Ho2(C2O4)(HPO3)2·4H2O in P-1 was studied in DFT (r2SCAN), where its me* at 9° from [011] equals 6.8 m0 and its electron effective mass m* along a direction tilted 9° from the reciprocal axis a* equals 11 m0.
CaRuF5 in C2/c was studied in DFT (r2SCAN), where its electron mass parallel to the b-axis equals 31 m0.
Within DFT (r2SCAN), CsCmNb2O7 in Pmc21 is found to have a c-axis electron effective mass of 0.61 m0 and an electron mass parallel to the b-axis of 0.79 m0.
SrGeRuO6 in P-31c was studied in DFT (r2SCAN), where its electron effective mass in the ab plane equals 10 m0 and its c-axis electron effective mass equals 33 m0.